Simulation summary

compound	system	theory	remark	average bond length in cation layer 1 from the positive polar surface [Å]	average bond length in cation layer 2 from the positive polar surface [Å]	average bond length in cation layer 3 from the positive polar surface [Å]	average bond length in cation layer 4 from the positive polar surface [Å]	average bond length in cation layer 5 from the positive polar surface [Å]	average bond length in cation layer 6 from the positive polar surface [Å]
substrate-free ZrO₂ film with a thickness of 8 cation layers, cut parallel to the (011) plane of the polar Pca21 crystal	polar axis c, with 2 × (O replaced by 2 F) on each face per 38 Å² cell	r2SCAN+rVV10	not checked against measurements; it may have no barrier to the lower form; only metastable	2.060	2.134	2.136	2.133	2.131	2.136
substrate-free HfO₂ film with a thickness of 6 cation layers, cut parallel to the (001) plane of the polar Pca21 crystal	polar axis c, 1×2 cell, with 1 × (O²⁻ added on the positive face and O²⁻ taken off on the negative face) per 52 Å² cell	r2SCAN+rVV10	not checked against measurements	2.031	2.123	2.138	2.129	2.123	2.038
a free-standing (001) film of 6 cation layers cut from polar orthorhombic (Pca21) Hf0.5Zr0.5O2	polar axis c, Hf and Zr in alternate planes, bare, faces named by its polarization as cut	r2SCAN+rVV10	not checked against measurements; the film left that phase as it relaxed, and what it became depends on the search	2.043	2.098	2.125	2.126	2.118	2.057